First-principles data

| Formula | Symmetry | System | Functional | Remark | Result |
|---|---|---|---|---|---|
| AuAlTe2 | I-42d | - | DFT-PBEsol | - | average volume per atom 29.5 A^3/atom |
| NaCdP | P$\bar{6}$m2, #187 | - | DFT-PBEsol | - | C$_{33}$ 38.51 GPa; C$_{44}$ 2.48 GPa; isotropic Poisson ratio (VRH) 0.366 |
| SrCoAl$_6$ | P4/mmm, #123 | - | vdW-DF2 | - | density of states within about 0.2 eV of the Fermi energy 0.442 states/eV per atom |
| NaCu$_2$AsTe$_4$ | I$\bar{4}$2m, #121 | - | MS-B86bl | doubtful: it includes the strain energy of another functional's geometry | formation energy per atom -0.16 eV per atom |
| AgCuGa | P$\bar{6}$m2, #187 | - | SevenNet-0 (machine-learned potential) | - | formation energy per atom -0.03 eV per atom |
| GaAg$_3$ | P$\bar{6}$m2, #187 | - | DFT-PBEsol | - | ρ$_{ab}$ (phonon-limited, 300 K) 5.897 micro-ohm cm; phonon contribution to the c-axis resistivity at 300 K 4.569 micro-ohm cm; electron-phonon coupling strength λ 0.275; electronic mean free path ℓ at 300 K 23.43 nm |
| IrO2 | P42/mnm | +2% uniaxial strain along [100] | DFT-HSE06 | - | density of states within about 0.2 eV of the Fermi energy 0.378 states/eV per atom; energy difference ΔE with respect to the unstrained lattice 1.687 meV/atom; uniaxial stress (tension positive) 2.650 GPa |
| ZrWO$_4$ | Pc, #7 | - | PET-OMat-S (machine-learned potential) | - | lowest optical phonon frequency at Γ (imaginary shown as negative) 104.7 1/cm |
| TaAsO5 | P4/nmm | - | MACE-MPA-0 (machine-learned potential) | - | average volume per atom 13.4 A^3/atom |
| RbSrCO$_3$F | P$\bar{6}$m2, #187 | +1% biaxial strain in the (10-10) plane | DFT-r2SCAN | - | static dielectric constant κ 7.0 |
| Mg$_2$SiGeBi$_4$ | I$\bar{4}$, #82 | on the lattice of Mg2SiGeSb4 | B1WC | - | calculated band gap E$_g$ 0.15 eV |
| Ba$_2$Zn$_4$Al$_2$SiGe | Amm2, #38 | -2.25% uniaxial strain along [001], other dimensions held | r²SCAN+SOC | - | density of states within about 0.2 eV of the Fermi energy 0.363 states/eV per atom; energy difference ΔE with respect to the unstrained lattice 3.338 meV/atom; uniaxial stress (tension positive) -2.326 GPa |